DFT results

hydroxylated (111) surface of bixbyite-type In2O3, bearing 3.4 bridging OH groups per square nanometre, reaction O-H* + O-In(NMe2)2* → (O)2In(NMe2)* + HNMe2 (later ligand exchange; following O-H* + In(NMe2)3 → O-In(NMe2)2* + HNMe2; the grafted In is bonded to two O of the surface), cell cross-section 1.78 nm² parallel to the surface / r²SCAN+rVV10 / H-N distance at the transition state (a bond that the reaction forms) 1.30 Å / O-H distance at the transition state (a bond that the reaction breaks) 1.22 Å / In-N distance at the transition state (a bond that the reaction breaks) 2.15 Å / lower bound on the transition state's imaginary frequency 758 cm-1